CaHf27N54Zr26 in #2 was studied in DFT-r2SCAN, where its formation energy equals -1.92 eV per atom. Within DFT-r2SCAN, Sc3GaO6 in R-3 is found to have a formation energy of -3.40 eV per atom. Se5Sn2 in #1 was studied in r2SCAN+rVV10, where its formation energy equals -0.16 eV per atom. Within DFT-r2SCAN, CuPt2 in #164 is found to have a formation energy of -0.12 eV per atom.